Within r²SCAN, Rh3In2Sb in Cmcm is found to have a resistivity–mean free path product along the worst axis of 33.0 ×10⁻¹⁶ Ω m².

Within r²SCAN, orthorhombic Sr2Fe(CN)2 in Ibam is found to have a shortest C–N bond length of 1.31 Å, a shortest Fe–C bond length of 1.90 Å and a shortest Sr–N bond length of 2.57 Å.

monoclinic BaNi2Sn2 in C2/m was studied in r²SCAN, where its mean Bader charge on barium atoms equals 1.27 e, its mean Bader charge on nickel atoms equals -0.48 e and its mean Bader charge on tin atoms equals -0.15 e.

Within r²SCAN, cubic TiPdCuAl in F-43m is found to have an absorptive part of the interband relative permittivity at 3 eV of 11 and an absorptive part of the interband relative permittivity at 5 eV of 13.

Within r²SCAN, orthorhombic Pt13Cu3 in Amm2 is found to have a Drude plasma energy ħΩ_p of 4.62 eV, an RMS Fermi velocity of 3.15 ×10⁵ m/s, an electrical resistivity times electron MFP of 8.44 ×10⁻¹⁶ Ω m², a minimum unscreened plasma frequency of 4.53 eV, a largest intraband plasma frequency of 4.79 eV and a ρ × λ (best axis) of 8.32 ×10⁻¹⁶ Ω m².

La2Nb3Si4 in P21/c was studied in r²SCAN, where its absorptive part of the interband relative permittivity at 0.5 eV equals 47, its absorptive part of the interband relative permittivity at 0.75 eV equals 41, its absorptive part of the interband relative permittivity at 1 eV equals 33, its absorptive part of the interband relative permittivity at 1.25 eV equals 27, its absorptive part of the interband relative permittivity at 1.5 eV equals 25 and its absorptive part of the interband relative permittivity at 2 eV equals 19.

BaSrLaWO6 in P-1 was studied in HSE06, where its theoretical E_gap equals 1.12 eV.

Within r²SCAN, tetragonal MoCrRh2 in I4/mmm is found to have a V/N of 13.9 A^3/atom.

Within r²SCAN, MgAg6Au in P4/mmm is found to have a σ_abs/V for a small spherical nanoparticle in water at λ = 400–700 nm of 39 μm²/μm³ and a σ_abs/V for a small spherical nanoparticle in water at λ = 700–1350 nm of 0.81 μm²/μm³.

Within r2SCAN+U+rVV10 shifted to the HSE06 gap, rhombohedral chromic chloride is found to have a RI (long-wavelength limit) of 1.99, a high-frequency dielectric constant ε_∞ of 3.98, an optical constant n at 589 nm of 2.06, a long-wavelength birefringence of 0.076, a birefringence Δn at 589 nm of 0.089 and a V-number of 20. Experiment gives CrCl3 (phase not stated) a refractive index of 2 (at 589 nm).

monoclinic CsCr5Se8 in C2/m was studied in r²SCAN, where its average Bader volume per Cs atom equals 34.5 Å3, its average Bader volume per Cr atom equals 10.8 Å3 and its average Bader volume per Se atom equals 28.2 Å3.

Within r²SCAN, monoclinic BaSr2WO6 in P21/c is found to have a principal component of the electric field gradient at the barium site of -16.3 ×10²¹ V/m², a quadrupole asymmetry parameter for barium of 0.35, a magnitude of the Ba quadrupole coupling constant of 93.1 MHz, a frequency of the uppermost Ba NQR line of 47.5 MHz, a principal component of the electric field gradient at the strontium site of -6.60 ×10²¹ V/m² and a quadrupole asymmetry parameter for strontium of 0.88.

TiCuAuZn in F-43m was studied in r²SCAN, where its 11 component of the elastic stiffness tensor in Voigt notation equals 154 GPa, its 12 component of the elastic stiffness tensor in Voigt notation equals 146 GPa and its 44 component of the elastic stiffness tensor in Voigt notation equals 75.2 GPa.

Within r2SCAN+U+rVV10, triclinic CrSn2F6 in P-1 is found to have a bulk modulus B of 24 GPa.

tetragonal YMg4Ag5 in P4/mmm was studied in r²SCAN, where its Drude plasma energy ħΩ_p equals 6.31 eV, its RMS Fermi velocity equals 8.93 ×10⁵ m/s, its electrical resistivity times electron MFP equals 11.7 ×10⁻¹⁶ Ω m², its minimum unscreened plasma frequency equals 5.75 eV, its largest intraband plasma frequency equals 6.57 eV and its ρ × λ (best axis) equals 10.5 ×10⁻¹⁶ Ω m².

Within r²SCAN, cubic Hf3ZrN3 in I-43m is found to have a shear modulus G of 114 GPa, an E of 292 GPa, a Poisson's ratio of 0.28, a theoretical density of 11.9 g cm⁻³, an incompressibility K of 222 GPa and a universal anisotropy index A^U of 0.09.

Within r²SCAN, tetragonal Ba2Au3Ga4Al in P-4m2 is found to have a N(E_F) including spin-orbit coupling of 0.46 per eV per atom.

tetragonal UMnAsN in P4/nmm was studied in r²SCAN, where its magnitude of the As quadrupole coupling constant equals 8.70 MHz, its frequency of the uppermost As NQR line equals 4.35 MHz, its principal component of the electric field gradient at the nitrogen site equals -0.13 ×10²¹ V/m², its quadrupole asymmetry parameter for nitrogen equals 0.90, its magnitude of the N quadrupole coupling constant equals 0.066 MHz and its frequency of the uppermost N NQR line equals 0.064 MHz.

trigonal KPu2Br6 in P-31m was studied in r2SCAN+rVV10, where its enthalpy of formation equals -1.93 eV per atom.

monoclinic Mg8Pt2In in C2/m was studied in r²SCAN, where its 44 component of the elastic stiffness tensor in Voigt notation equals 13.9 GPa, its 55 component of the elastic stiffness tensor in Voigt notation equals 21.3 GPa, its 66 component of the elastic stiffness tensor in Voigt notation equals 3.8 GPa, its 15 component of the elastic stiffness tensor in Voigt notation equals -10.7 GPa, its 25 component of the elastic stiffness tensor in Voigt notation equals 2.0 GPa and its 35 component of the elastic stiffness tensor in Voigt notation equals -3.5 GPa.

monoclinic TlEu(SO4)2 in P2/c was studied in r²SCAN, where its theoretical lowest direct bandgap equals 0.57 eV and its theoretical electronic band gap E_g with SOC included equals 0.57 eV.

K2ScF5 in C2/m was studied in r2SCAN shifted to the HSE06 gap, where its n(589 nm) at 45° from c equals 1.43, its refractive index along the b axis at 589 nm equals 1.44 and its principal refractive index at 589 nm (16° from a) equals 1.45.

Within r²SCAN, orthorhombic Sc4RhPd2 in Cmmm is found to have an average Bader volume per Sc atom of 12.1 Å3, an average Bader volume per Rh atom of 30.0 Å3 and an average Bader volume per Pd atom of 28.7 Å3.

Within r2SCAN+U+rVV10, monoclinic PaVCl6 in C2/m is found to have a hole effective density of states (Nv) at 300 K of 2.8e+21 per cm³, a splitting between the top valence band and the next same-spin band of 0.77 eV and an energy distance to the opposite-spin VBM of 2.82 eV.